Simulation summary

With PBEsol, we obtain for a neutral La vacancy in La2Zn5Al3 [P-4m2] (40-atom cell) a density of states within about 0.4 eV of the Fermi energy of 0.456 states/eV per atom. Calculations on P substituting for Se (site 3 of 3) in Y6AuSe5 [C2/m] (6.67% P) with SCAN+rVV10 yield a density of states within about 0.4 eV of the Fermi energy of 0.361 states/eV per atom. Calculations on Sc3ZnAl2 [No. 123] with r2SCAN yield a density of states within about 0.4 eV of the Fermi energy of 0.510 states/eV per atom. With rMS-RPBEl, we obtain for lithium incorporated on the iridium sublattice in IrO2 (iridium dioxide) [No. 136] (1/8 substitution) a density of states within about 0.4 eV of the Fermi energy of 0.459 states/eV per atom.